Simulation summary

orthorhombic AlB6Be (space group No. 64)
functional: r2SCAN
formation energy from the elements: 0.14 eV/atom

rhombohedral FeO3Rh (space group No. 148)
functional: r2SCAN+U
formation energy from the elements: -1.30 eV/atom

trigonal CMg8N4NbO7Ti3 (space group No. 156)
functional: r2SCAN
formation energy from the elements: -2.37 eV/atom

MgSi2P2Cl2 (space group R3m)
functional: r2SCAN+rVV10
formation energy from the elements: -1.04 eV/atom

cubic Co4LuY (space group No. 216)
functional: r2SCAN
formation energy from the elements: -0.14 eV/atom

tetragonal As2Be3SiTe2 (space group No. 122)
functional: r2SCAN+rVV10
formation energy from the elements: -0.36 eV/atom

DyIr3Be2 (space group P6/mmm)
functional: r2SCAN
formation energy from the elements: -0.73 eV/atom

hexagonal ordered MgSe0.75S0.25 (space group No. 194)
functional: r2SCAN+rVV10
formation energy from the elements: -1.46 eV/atom

tetragonal CaGeN2 (space group No. 92)
functional: r2SCAN
formation energy from the elements: -0.77 eV/atom

BiMnO3 (space group Cc)
functional: r2SCAN+U
formation energy from the elements: -1.68 eV/atom

tetragonal Ag3P6SiSn4 (space group No. 121)
functional: r2SCAN
formation energy from the elements: -0.07 eV/atom

orthorhombic tricobalt boride (Co3B) (space group No. 62)
functional: r2SCAN
formation energy from the elements: -0.11 eV/atom

triclinic Ag3As12Ge3KSi3Sn4 (space group No. 1)
functional: r2SCAN+rVV10
formation energy from the elements: -0.11 eV/atom

Y2Ge2O7 (space group C2/m)
functional: HSE06
formation energy from the elements: -2.72 eV/atom

monoclinic B2BeO4 (space group No. 11)
functional: r2SCAN
formation energy from the elements: -2.67 eV/atom

rhombohedral Nb3O6Sc (space group No. 148)
functional: r2SCANh
formation energy from the elements: -2.90 eV/atom